First-principles data

dissociation of adsorbed SiH into adsorbed H and Si on Mo(110) with 7.1 preadsorbed SiCl per nm², surface cell area 1.12 nm² by r2SCAN+rVV10//rev-vdW-DF2 (remark: the same calculation in rev-vdW-DF2 missed its lab check on clean surfaces' barriers; the barrier may be far too high, as the top wasn't joined to the reactant; no saddle, as the path falls straight to the products) -> peak energy of the proposed reaction pathway with respect to the adsorbed reactant 1.88 eV, energy at the proposed path's maximum minus that of the non-interacting adsorbed products 1.10 eV